We ran r²SCAN+rVV10 on antipolar orthorhombic (Pbca) ZrO2 with Sr on 6.25% of the cation sites and compensating vacancies on 3.12% of the O sites (clamped to the polar phase's (001) plane at -2% biaxial strain, in its own lowest orientation, one quasi-random Zr30Sr2O62 cell) and found that its average Bader charge of Sr is 1.60 e, its average Bader charge of Zr is 2.68 e and its average Bader charge of O is -1.35 e.